Simulation summary

## Rh₇Sc₄Ge₆ [Im3̄m, No. 229]
r2SCAN results
unscreened plasma energy of free electrons: 2.87 eV
lowest plasmon: 17.36 eV
sunlight absorbed by an opaque piece: 48 %
daylight through a 10 nm film: 19 %
mean interband ε2 from 800 to 2500 nm: 18

## V2PtGe [P4/mmm]
r2SCAN results
unscreened plasma energy of free electrons: 4.32 eV
least unscreened plasma energy over polarisations: 2.90 eV
lowest plasmon: 18.31 eV
sunlight absorbed by an opaque piece: 44 %
daylight through a 10 nm film: 23 %
width of hyperbolic range: 0.00 eV